Computed values

amorphous InGaZnO4 with a low mass density of 5.53 g cm⁻³, Zn atom (bonded to 5 O at 1.93 to 2.27 Å), melt-quench model no. 8, without defects; r2SCAN (remark: such values missed their lab check; a learned potential made the glass); zinc-67 quadrupolar coupling C_Q -15.2 MHz; electric-field-gradient (EFG) asymmetry η 0.55